Simulation summary

Q: What does r²SCAN+U give for Nd2CuGe2O8 (Cm)?
A: The mean Bader charge (Nd) is 2.28 e, the mean Bader charge (Cu) is 1.16 e, the mean Bader charge (Ge) is 2.45 e and the mean Bader charge (O) is -1.33 e.

Task: estimate the r²SCAN+U result for ZnVAs2O7 (P21/c).
Answer: mean Bader charge (Zn) 1.42 e, mean Bader charge (V) 2.18 e, mean Bader charge (As) 2.36 e and mean Bader charge (O) -1.19 e

Q: What does r²SCAN+rVV10 give for C2H4N4O (P21/c)?
A: The mean Bader charge (C) is 0.94 e, the mean Bader charge (H) is 0.30 e, the mean Bader charge (O) is -1.27 e and the mean Bader charge (N) is -0.45 e.

Q: What does DFT (r2SCAN) give for Zr6FeSi2 (P-62m)?
A: The mean Bader charge (Zr) is 1.02 e, the mean Bader charge (Fe) is -2.10 e and the mean Bader charge (Si) is -2.01 e.

Q: What does DFT (r2SCAN) give for TmVO4 (thulium vanadate) (I41/amd)?
A: The mean Bader charge (Tm) is 2.28 e, the mean Bader charge (V) is 2.27 e and the mean Bader charge (O) is -1.14 e.

Q: What does DFT (r2SCAN) give for Sr2Au5Ga4 (Fmmm)?
A: The mean Bader charge (Sr) is 1.47 e, the mean Bader charge (Au) is -0.88 e and the mean Bader charge (Ga) is 0.36 e.

Task: estimate the DFT (r2SCAN) result for Sc4ZrNi (P4/mmm).
Answer: mean Bader charge (Sc) 0.94 e, mean Bader charge (Zr) -1.56 e and mean Bader charge (Ni) -2.21 e

Q: What does r²SCAN+rVV10 give for RbInP2S7 (C2)?
A: The mean Bader charge (Rb) is 0.87 e, the mean Bader charge (In) is 1.47 e, the mean Bader charge (P) is 1.61 e and the mean Bader charge (S) is -0.79 e.

Task: estimate the DFT (r2SCAN) result for Cd2PtO4 (Pbam).
Answer: mean Bader charge (Cd) 1.30 e, mean Bader charge (Pt) 1.59 e and mean Bader charge (O) -1.04 e

Q: What does DFT (r2SCAN) give for Sr2MgGeN (P4/mmm)?
A: The mean Bader charge (Sr) is 1.35 e, the mean Bader charge (Mg) is 1.53 e, the mean Bader charge (Ge) is -1.95 e and the mean Bader charge (N) is -2.27 e.

Q: What does r²SCAN+rVV10 give for NdTe2Se (Cmcm)?
A: The mean Bader charge (Nd) is 1.81 e, the mean Bader charge (Te) is -0.27 e and the mean Bader charge (Se) is -1.28 e.

Q: What does DFT (r2SCAN) give for ScAu6Zn5 (Cmmm)?
A: The mean Bader charge (Sc) is 1.67 e, the mean Bader charge (Au) is -0.76 e and the mean Bader charge (Zn) is 0.57 e.